| Compound | Symmetry | System | Method | Unit cell dimension a [Å] | Unit-cell parameter c [Å] | Average bond length at the dopant site (2 nearest neighbors) [Å] | Relative change in volume per atom [%] |
|---|---|---|---|---|---|---|---|
| Al3Hf4 | P6/mmm | Y_Hf (14-fold site), biaxial ε∥ = +3% on (0001), 25% Y | DFT (PBEsol) | 5.466 | 5.401 | 2.701 | 2.296 |